Simulation summary

Bi2Se2Te [R3m, rhombohedral]
functional: TASK
electron band mass: 0.19 m0

V2Nb2PbO11 [R-3m, rhombohedral]
functional: DFT-r2SCAN
electron band mass: 0.87 m0